Computed values

## In2Ga3AlSb5As [Cm]
PBEsol results
formation energy: -0.10 eV per atom